{"formula": "CaLa2O4", "sg": "Pnma", "case": "(100) surface, ending in half a plane of Ca over O, from the bulk band edges", "xc": "HSE06 hybrid DFT", "ionization potential [eV]": 4.79}